Compound	Space group	Case	Functional	Result
monoclinic Sr2TiSnO6	C2/m	-	SOGGA	volume 12.5 Å³/atom
rhombohedral ZnMg3S3Se	R3m	-	DFT (PBEsol)	lowest optical phonon at the zone centre (negative if imaginary) 39.37 cm⁻¹; mean electronic relative permittivity 4.787; long-wavelength refractive index (mean over directions) 2.188; birefringence (extraordinary less ordinary index) -0.034
GaAlNAs	P3m1	at 3 GPa	LDA+SOC	volume 15.6 Å³/atom
tetragonal ScZr2ZnN	P4/mmm	-	DFT (PBEsol)	formation energy -0.97 eV/atom